{"compound": "monoclinic PdPt3Sb2", "space_group": "C2/m", "method": "DFT (r2SCAN)", "N(EF) with SOC [per eV per atom]": 0.34}
{"compound": "orthorhombic SrIr3Si2", "space_group": "Imma", "method": "DFT (r2SCAN)", "N(EF) with SOC [per eV per atom]": 0.32}
{"compound": "trigonal Ba3BiRu2O9", "space_group": "P-3m1", "method": "DFT (r2SCAN)", "N(EF) with SOC [per eV per atom]": 0.20}
{"compound": "monoclinic Sc2HfZn8", "space_group": "C2/m", "method": "DFT (r2SCAN)", "N(EF) with SOC [per eV per atom]": 0.43, "cohesive energy including spin-orbit coupling [eV/atom]": 2.61}